Computed values

C12H12Cl4N2Pd (#2) | r2SCAN+rVV10 | calculated band gap Eg 1.35 eV
Li2CaSiTe4 (#121) | TASK | me* 0.33 mₑ
CuAs2O6 (#2) | CAM-B3LYP | magnetization M 0.11 μB/atom
In4SeS (#166) | SevenNet-0 (machine-learned potential) (remark: doubtful: it relaxed to a cell whose proportions differ from the given one's by over 8%) | atomic volume 27.9 Å^3/atom
AlFe2Ti (#123) | DFT-PBEsol | near-Fermi-level density of states (DOS, window half-width ≈ 0.2 eV) 0.967 states/eV per atom | average Fermi velocity 2.359 10⁵ m/s | spin polarisation of the electronic states near the Fermi level -55.55 % | largest on-site spin moment 0.445 Bohr magnetons | magnetocrystalline anisotropy energy (positive for an easy axis) 0.013 meV/atom | uniaxial magnetocrystalline anisotropy constant Ku (positive for easy axis) 0.177 MJ/m³
BiCsSSe (#160), -1.6% (0001) biaxial strain | TASK | calculated band gap Eg 2.25 eV
PtNa2S2 (#71), +1.6% strain applied along the [010] axis | DFT (r2SCAN) (remark: doubtful) | me* 0.43 mₑ
Zn2Cd2SSe3 (#156) | PET-OMAD-S (machine-learned potential) | GH 19.99 GPa | polycrystalline Young's modulus (Hill) 53.76 GPa | stiffness matrix element C11 82.93 GPa | stiffness matrix element C12 44.86 GPa | stiffness matrix element C13 39.14 GPa | stiffness matrix element C33 108.2 GPa
orthorhombic BeSiN2 (Pna21), -0.8% uniaxial strain along [010] | HSE06@PBE | calculated direct band gap 6.661 eV
Ni2CoFe5 (#139) | MEAM (force field) | atomic volume 11.6 Å^3/atom
Ga2Au2ZrMg2 (#166) | PET-MAD-S 1.6 (machine-learned potential) | GH 47.97 GPa | polycrystalline Young's modulus (Hill) 123.6 GPa | stiffness matrix element C11 181.8 GPa | stiffness matrix element C12 85.97 GPa | stiffness matrix element C13 62.57 GPa | stiffness matrix element C33 118.2 GPa
Au9CuAg2 (#12), +1.5% (100) biaxial strain | DFT (r2SCAN) | maximum distance from Ag to its first-shell neighbors 2.963 angstrom | (100) out-of-plane strain -1.753 %
CO2 (#15), at 6 GPa | HSE06+D3(BJ) | calculated band gap Eg 8.60 eV
Sn2VS4Se2 (#8), nonmagnetic calculation | GAM (remark: doubtful: it includes the strain energy of another functional's geometry) | energy relative to the solution obtained from ferromagnetic initial spins 226.8 meV per V atom
CaCoSn2 (P4/nmm), at 6 GPa | DFT (r2SCAN) | calculated band gap Eg 0.00 eV
Mo (#223) | DFT-PBEsol | near-Fermi-level density of states (DOS, window half-width ≈ 0.2 eV) 0.627 states/eV per atom